Computed values

## gas-phase reaction GaMe2(OMe) → GaMe(OMe) + Me
PBE0-D3(BJ) results
reactant Ga-C distance to the leaving group: 1.953 Å
Σ(Wiberg-Mayer bond orders) to the leaving ligand: 0.87
relaxed bond force constant k<sub>relaxed</sub> for the bond that dissociates: 234 N/m
atoms-in-molecules (AIM) charge on the leaving ligand in the reactant: -0.40 e
non-ZPE-corrected dissociation energy to fragments in their unrelaxed geometries: 354 kJ/mol

## gas-phase reaction GaH2(nPr) → GaH2 + nPr
PBE0-D3(BJ) results
reactant Ga-C distance to the leaving group: 1.964 Å
Σ(Wiberg-Mayer bond orders) to the leaving ligand: 0.90
relaxed bond force constant k<sub>relaxed</sub> for the bond that dissociates: 225 N/m
atoms-in-molecules (AIM) charge on the leaving ligand in the reactant: -0.39 e
non-ZPE-corrected dissociation energy to fragments in their unrelaxed geometries: 339 kJ/mol

## gas-phase reaction GaMeF2 → GaF2 + Me
PBE0-D3(BJ) results
reactant Ga-C distance to the leaving group: 1.922 Å
Σ(Wiberg-Mayer bond orders) to the leaving ligand: 0.91
relaxed bond force constant k<sub>relaxed</sub> for the bond that dissociates: 259 N/m
atoms-in-molecules (AIM) charge on the leaving ligand in the reactant: -0.29 e
non-ZPE-corrected dissociation energy to fragments in their unrelaxed geometries: 363 kJ/mol

## the gas-phase reaction GaMe2(NH2) → GaMe(NH2) + Me
PBE0-D3(BJ) results
reactant Ga-C distance to the leaving group: 1.954 Å
Σ(Wiberg-Mayer bond orders) to the leaving ligand: 0.88
relaxed bond force constant k<sub>relaxed</sub> for the bond that dissociates: 236 N/m
atoms-in-molecules (AIM) charge on the leaving ligand in the reactant: -0.42 e
non-ZPE-corrected dissociation energy to fragments in their unrelaxed geometries: 363 kJ/mol

## gas-phase reaction GaEt3(CO) → GaEt3 + CO
PBE0-D3(BJ) results
reactant Ga-C distance to the leaving group: 2.381 Å
Σ(Wiberg-Mayer bond orders) to the leaving ligand: 0.40
relaxed bond force constant k<sub>relaxed</sub> for the bond that dissociates: 11 N/m
atoms-in-molecules (AIM) charge on the leaving ligand in the reactant: 0.02 e
non-ZPE-corrected dissociation energy to fragments in their unrelaxed geometries: 32 kJ/mol

## gas-phase reaction GaH2(vinyl) → GaH2 + vinyl
PBE0-D3(BJ) results
reactant Ga-C distance to the leaving group: 1.938 Å
Σ(Wiberg-Mayer bond orders) to the leaving ligand: 0.92
relaxed bond force constant k<sub>relaxed</sub> for the bond that dissociates: 255 N/m
atoms-in-molecules (AIM) charge on the leaving ligand in the reactant: -0.43 e
non-ZPE-corrected dissociation energy to fragments in their unrelaxed geometries: 380 kJ/mol

## the gas-phase reaction GaMe2(dmp) → GaMe2 + dmp, dmp: 3-dimethylaminopropyl
PBE0-D3(BJ) results
reactant Ga-C distance to the leaving group: 2.001 Å
reactant Ga-N distance to the leaving group: 2.203 Å
Σ(Wiberg-Mayer bond orders) to the leaving ligand: 1.19
atoms-in-molecules (AIM) charge on the leaving ligand in the reactant: -0.38 e
non-ZPE-corrected dissociation energy to fragments in their unrelaxed geometries: 424 kJ/mol

## the gas-phase reaction GaMe2(NEtMe) → GaMe(NEtMe) + Me
PBE0-D3(BJ) results
reactant Ga-C distance to the leaving group: 1.957 Å
Σ(Wiberg-Mayer bond orders) to the leaving ligand: 0.89
relaxed bond force constant k<sub>relaxed</sub> for the bond that dissociates: 234 N/m
atoms-in-molecules (AIM) charge on the leaving ligand in the reactant: -0.42 e
non-ZPE-corrected dissociation energy to fragments in their unrelaxed geometries: 363 kJ/mol